Calculations on a Zn atom (bonded to 4 O; 3.51 Å from the defect) at an O vacancy (charge 0; the missing O was bonded to 1 In and 2 Ga; nearest metals Ga at 1.9 Å, In at 2.2 Å, Ga at 3.0 Å, In at 3.0 Å and Zn at 3.5 Å) in glassy InGaZnO4 with HSE06 on r²SCAN geometries (remark: such values missed their lab check; a learned potential made the glass; includes a lasting rearrangement of the glass) yield a C_Q(⁶⁷Zn) of 17.8 MHz.

With transition-state theory on rev-vdW-DF2//r²SCAN+rVV10, we obtain for 3-hexyne adsorbed on amorphous Ta2O5 with 4.7 OH per nm² (1.27 nm² cell, gas at 10 Pa) (remark: not checked against measurements; one patch of a glass that a learned potential made; the slab has a lower form) a log₁₀ of the equilibrium fractional surface coverage of the undissociated molecule at 250 °C, reactions excluded of -5.3.

Calculations on fluorine in an interstitial position (F_i) in gallium nitride (charge 0, spin 1/2, about Cs symmetry, nucleus: Ga with 4 N at 1.96 to 1.97 Å, 2.63 Å from the atom with the most spin) with PBEsol on HSE06 geometries (remark: this charge is never the stable one; the isotropic part lacks core polarization) yield an isotropic hyperfine parameter a(⁶⁹Ga) of -20.3 MHz and a ⁶⁹Ga anisotropic hyperfine parameter b (A∥ = a + 2b) of 1.18 MHz.

With HSE06 ΔSCF on r²SCAN geometries, we obtain for a random atom in amorphous In-Ga-O with In:Ga = 1:2 (defectless) (remark: not checked against measurements; a learned potential made the glass) an O 1s core-level shift (CLS) from the mean O 1s binding energy of the defect-free film, averaged over the 5 sites with 2 In and 1 Ga nearest neighbours of -0.16 eV, an O 1s core-level shift (CLS) from the mean O 1s binding energy of the defect-free film, averaged over the 4 sites with 2 In and 2 Ga nearest neighbours of -0.12 eV and an O 1s core-level shift (CLS) from the mean O 1s binding energy of the defect-free film, averaged over the 3 sites with 1 In and 2 Ga nearest neighbours of -0.09 eV.

Calculations on CF3⁻ formation through loss of neutral NF2 in DEA to gaseous CF3NF2 (parent molecule: pentafluoromethylamine) with ωB97M-V//ωB97X-D3(BJ) (remark: not checked against measurements) yield a thermochemical threshold at 0 K of 0.90 eV.

Calculations on the reaction Si-H* + BuPO3H2 → Si-O2P(OH)Bu* + H2 (BuPO3H2 = butylphosphonic acid) on H-capped silicon (100)-(2×1) surface, one H on each atom of the dimers (cell footprint 1.18 nm², gas pressure set to 10 Pa) with transition-state theory on r²SCAN+rVV10 (remark: this method missed its lab check on sticking probabilities) yield an Arrhenius activation energy of the surface reaction starting from the adsorbed state at 250 °C of 0.69 eV, a log10 of the pre-exponential factor for the reaction from the adsorbed state in s⁻¹ at 250 °C of 11.7, a log10 k_fwd (k_fwd in s⁻¹, adsorbed reactant) at 250 °C of 5.0, a log10(k_rev/s⁻¹) at 250 °C of -2.1 and a log10 of the reactive sticking coefficient at 250 °C of -8.1.

Calculations on gas-phase bond cleavage in BFCl2⁻ yielding BCl2 + F⁻ with ωB97M-V//ωB97X-D3(BJ) (remark: not checked against measurements) yield a reaction energy for dissociation at 0 K of 3.92 eV.

Calculations on MoOBr2 adsorbed on Mo(110) with rev-vdW-DF2 (remark: some starts fell apart, so it may be short-lived) yield a ΔZPE of adsorption of 0.01 eV, a Bader net charge Q_ads of -1.69 e, a change in work function due to adsorption of one adsorbate per 1.12 nm² of -0.50 eV and a highest harmonic vibrational frequency of the adsorbate of 449 cm⁻¹.

With optB88-vdW//r²SCAN+rVV10, we obtain for the reaction O-H* + SiMe2(NMe2)2 → O-SiMe2(NMe2)* + HNMe2 (SiMe2(NMe2)2 = bis(dimethylamino)dimethylsilane) on β-Si3N4(0001) with 6.0 OH and 6.0 NH per nm² (1.50 nm² cell) (remark: not checked against measurements; the slab has a lower form) a reaction energy with the products still adsorbed, referenced to the separated reactants of -2.15 eV, an overall reaction energy, separated reactants to separated products of -1.19 eV and a desorption energy E_des of the gas-phase product of 0.96 eV.

With r²SCAN, we obtain for mode I cleavage on (0001) in lanthanum oxide (P-3m1, No. 164) (A-type structure, cut between atomic planes 1.79 Å apart, with O outermost on both sides) (remark: on a k-mesh that may miss the band edges) a calculated E_g with the two halves rigidly pulled apart by 0.15 Å of 4.31 eV, a calculated E_g with the two halves rigidly pulled apart by 0.3 Å of 4.29 eV, a calculated E_g with the two halves rigidly pulled apart by 0.45 Å of 4.28 eV, a calculated E_g with the two halves rigidly pulled apart by 0.6 Å of 4.28 eV, a calculated E_g with the two halves rigidly pulled apart by 0.8 Å of 4.27 eV and a calculated E_g with the two halves rigidly pulled apart by 1.05 Å of 4.27 eV.

Calculations on an O atom (bonded to 2 In and 2 Zn; 3.26 Å from the defect) at interstitial H (charge -1; as a hydroxyl; nearest metals Zn at 2.3 Å, Zn at 2.4 Å, Zn at 2.4 Å, Zn at 2.5 Å and In at 2.8 Å) in amorphous In-Zn-O with In:Zn = 1:5 with HSE06 on r²SCAN geometries (remark: such values missed their lab check; a learned potential made the glass; it may ionize in a larger cell; metals trap two of the electrons, and in HSE06 such forms are almost never as stable as charge +1) yield a ¹⁷O QCC (C_Q) of 3.27 MHz.

With ωB97M-V//ωB97X-D3(BJ), we obtain for Ru(C2H4)⁻ formation through loss of neutral CO in DEA to gaseous Ru(C2H4)(CO) (remark: not checked against measurements; a ground state's spin is unsure; spin-contaminated) a thermochemical threshold at 0 K of 1.27 eV.

Calculations on the gas-phase reaction GaHMe2 → GaMe2 + H with a collision-limit estimate on ωB97M(2)//PBE0-D3(BJ) (remark: not checked against measurements) yield a maximum possible log10 k∞ at 200 °C, k∞ in s⁻¹ of -20.8, a maximum possible log10 k∞ at 300 °C, k∞ in s⁻¹ of -14.2 and a maximum possible log10 k∞ at 400 °C, k∞ in s⁻¹ of -9.6.

With ωB97M-V with measured sublimation enthalpies, we obtain for the reaction IrH(PF3)4(g) + 5/2 (CH3)2NNH2(g) → Ir(s) + 2 HN(CH3)2(g) + 4 PF3(g) + HCN(g) + 2 NH3(g) (remark: this method missed its lab check) a ΔH_r at 298 K of 0.44 eV.

Calculations on an O atom (bonded to 4 In at 2.16 to 2.37 Å) in non-crystalline In–Ga–Zn oxide with [In]:[Ga]:[Zn] = 3:1:1 (no defects, quench #4) with LAK on r²SCAN geometries (remark: such values missed their lab check; a learned potential made the glass) yield a ¹⁷O QCC (C_Q) of 2.46 MHz.

Calculations on an O atom (bonded to 1 In, 1 Ga and 1 Zn; 2.42 Å from the defect) at an O vacancy (charge +2; the missing O was bonded to 1 In, 1 Ga and 2 Zn; nearest metals Zn at 2.4 Å, In at 2.5 Å, Zn at 2.7 Å, Zn at 2.9 Å and Ga at 3.0 Å) in amorphous In-Ga-Zn oxide (In:Ga:Zn = 1:1:2) with r²SCAN (remark: not checked against measurements; a learned potential made the glass; includes a lasting rearrangement of the glass; without the cell's charged background, about 0.2 eV higher per unit of positive charge; with the core hole its sign may differ) yield an initial-state oxygen 1s core-electron binding energy minus its mean value in the film without defects of -0.04 eV and an initial-state contribution to the O 1s binding energy shift, referenced to the same atom with no defect present of 0.52 eV.